Computed values

In2S2Te [I41md, #109]
functional: DFT-HSE06
computed max. energy gap near E_F: 2.452 eV
computed E_LUMO − E_HOMO: 2.452 eV

Ru3CuAl6 [Amm2, #38], neutral Al vacancy (V(Al)) (site 3 of 6), 30-atom simulation cell, with respect to the elemental phases
functional: DFT-HSE06
remark: doubtful: it includes the strain energy of another functional's geometry
defect formation energy: 2.59 eV

ThOI2 [R3m, #160], isolated sheet, 4-layer
functional: TASK
computed minimum direct energy gap: 2.541 eV

RuNi2Cu [R3m], (11-20) surface, 7.7 Å film
functional: DFT-r2SCAN
remark: doubtful
net spin moment: 0.65 Bohr magnetons per atom